DFT results

B2TeO6 (P-1) by r²SCAN+rVV10 -> bulk modulus 53 GPa
CaCu4S3 (R-3m, #166), element: Cu, temperature: 600, vacancies: 0 by PET-MAD corrected by r²SCAN, by classical dynamics -> log tracer diffusion coefficient of Cu (or its upper limit) at 600 K in the perfect crystal -5.50 log₁₀ of cm²/s, log10 of Cu's ionic conductivity (or its upper limit) at 600 K in the perfect crystal, in dynamics under a potential corrected by DFT -0.24 S/cm, activation energy of Cu's diffusion in the perfect crystal, in dynamics under a potential corrected by DFT 0.22 eV
Be4ZrN4 (Cmcm, #63) by HSE -> theoretical band gap 3.76 eV
KNa2BiO4 (P2/c, #13), against: water by G0W0@r²SCAN -> theoretical band gap by G0W0 3.51 eV
Li2PbW3O12 (P2/c, #13) by r²SCAN+U -> formation energy -2.07 eV per atom
PtSbI (Pmmn), (001) surface by r²SCAN+D3 -> surface energy 0.16 J/m²
Lu3Pd5 (Cmcm, #63), (110)-oriented surface by r²SCAN+rVV10 -> surface energy 1.70 J/m²
NbRuSi2 (Pnma, #62) by r²SCAN -> energy of the cheapest swap of two unlike atoms 2.34 eV
Ba2ScPaO6 (Fm-3m, #225) by HSE -> theoretical least direct gap 5.45 eV
GdAg8Hg16Ga7S32 (P-42m, #111) by HSEsol (remark: the magnetic order is undecided) -> net magnetic moment 0.11 μB per atom
Ca3Ga2V3O12 (Ia-3d) by HSE -> theoretical band gap 2.82 eV
Ba2Bi2O5 (P-3, #147) by HSE -> theoretical least direct gap 4.01 eV
AuVO3 (Cmcm, #63) by r²SCAN -> bulk modulus 35 GPa
Mn2ScTaO6 (R3, #146), elements: metals by r²SCAN+U -> energy of the cheapest swap of two unlike atoms 0.12 eV
MnGeO4 (I41md, #109) by r²SCAN+rVV10 -> net magnetic moment 0.00 μB per atom
ordered GeSe0.25S0.75 (P-1, #2) by r²SCAN+rVV10 -> formation energy -0.26 eV per atom
Rb12Sc3In11O26 (R3, #146) by r²SCAN -> net magnetic moment 0.00 μB per atom
MoFeSn (F-43m) by r²SCAN -> theoretical band gap 0.10 eV
NaTi2Ta4Bi2 (I4/mmm), (001) surface by r²SCAN (remark: on (001), next to Bi and Na) -> barrier to splitting gaseous H2 in r2SCAN 1.62 eV, transition-state energy for splitting H2 in r2SCAN 1.62 eV, energy of H2's fragments side by side in r2SCAN 1.41 eV
BiAsS4 (P21, #4) by r²SCAN+rVV10 -> volume 25.8 Å³ per atom
ReSb5O12(SO4)4 (P1, #1), (001)-oriented surface by r²SCAN+rVV10 (remark: from the mean of two unlike faces) -> semilocal electron affinity 7.75 eV, semilocal ionisation energy 9.64 eV
MnPt4 (P2/m, #10) by r²SCAN -> volume 15.1 Å³ per atom
V2B5 (R-3m), no spin by r²SCAN -> formation energy -0.57 eV per atom
DyAl3C3 (R3m) by HSE (remark: 4f levels left out) -> theoretical band gap 1.21 eV
Fe2Co3Pd5 (P4/mmm, #123) by r²SCAN -> bulk modulus 188 GPa
Fe3Co4Al (R-3m, #166) by r²SCAN -> shear modulus 122 GPa, Young's modulus 307 GPa
KBa3Ag4 (Pmm2) by r²SCAN+rVV10 -> formation energy -0.15 eV per atom
Zn4P6ON12 (I-43m, #217) by HSE -> theoretical least direct gap 4.70 eV
W17InAs2 (P4/nmm) by r²SCAN -> density 16.58 g/cm³, energy above competing phases 76 meV/atom, cohesive energy 7.15 eV/atom, states at Fermi level 0.43 per eV per atom
TlDy4In3Se8 (P-6m2, #187), hydrogen in an interstitial position by the study of a defect (r²SCAN+rVV10, against HSE06's band edges) -> formation energy of interstitial H⁺ at the valence-band top 1.91 eV, defect's formation energy in mid-gap, under the growth that favours it 1.20 eV
Th4TiN5 (Immm, #71) by r²SCAN -> bulk modulus 189 GPa
NiAl2GeO6 (R3, #146) by r²SCAN+U -> shear modulus 135 GPa, Young's modulus 341 GPa